Computed values

ZrS2I2, Te substituting for S (site 2 of 2) in a sheet, 1 in 12; DFT (LDA); E_vac − E_CBM: 4.87 eV
Fe2YBa3O9 (P-3m1), point defect V_Ba^{×} (site 1 of 2), 30-atom cell, from the pure elements; vdW-DF-cx (remark: doubtful: it includes the strain energy of another functional's geometry); defect formation energy: 9.22 eV
CuAuCa2P2 (P-6m2); DFT-r2SCAN; a-axis lattice constant: 4.152 angstrom; cell length c: 7.915 angstrom
NaCl-type SnAs; DFT-r2SCAN; density of states within about 0.2 eV of the Fermi energy: 0.312 states/eV per atom; mean Fermi speed: 15.01 10⁵ m/s